DFT results

- ordered In0.75Al0.25N (Pm), +0.75% (100) biaxial strain: GFN1-xTB (tight binding) strain energy 0.833 meV atom⁻¹, average of the two in-plane principal stresses (tension taken as positive) 1.089 GPa
- HgS (P63mc), at 12 GPa: HSEsol theoretical min. direct gap 0.576 eV; vs expt.: HgS (red HgS, P3121) at ambient pressure: band gap = 2.1 eV